crystal & case & theory & remark & result \\
\hline
Co(acac)2 adsorbed on α-cristobalite SiO2(101) with 4.9 single silanols per nm² & coverage 0.61 per nm², intact & ωB97M-V//r2SCAN+rVV10 & the same calculation in r2SCAN+rVV10 missed its lab check & E$_{ad}$ (negative values indicate attraction to the surface) -1.32 eV \\
clean (111) facet of Cu & bis(ethylcyclopentadienyl)ruthenium adsorbed, simulation cell cross-section 0.88 nm² & r2SCAN+rVV10 & - & energy of molecular adsorption, with negative values meaning bound -1.11 eV \\
gas-phase dissociative ionization e⁻ + Et2O → CH3CH2OCH2CH2 + H⁺ + 2 e⁻ & parent molecule: diethyl ether & r2SCAN-D4//ωB97X-D3(BJ) & - & thermodynamic threshold (T = 0 K) 17.70 eV \\
beta-Si$_{3}$N$_{4}$ (0001) surface bearing 6.0 NH$_{2}$ and 6.0 NH per nm² & etch step (*N)2(*NH)Si(NH2) + H2O(g) → (*N)2Si(NH2)(OH)···*NH2 (H2O adding across the Si-N back bond (to *NH)), 1.50 nm^2 surface supercell & r2SCAN+rVV10 & this method missed its lab check on barriers & barrier height measured from the adsorbed state 1.90 eV; transition-state energy vs. reactants at infinite separation 1.45 eV; activation barrier in the reverse direction 0.55 eV \\